According to r2SCAN+rVV10, KHgBi intermetallic (P3m1) (element: Hg) has a Hg EFG V_zz of 42.26 10²¹ V/m², a mercury quadrupole asymmetry parameter of 0.00, a quadrupole coupling of ²⁰¹Hg of 395.4 MHz and a quadrupole resonance frequency of ²⁰¹Hg of 197.7 MHz.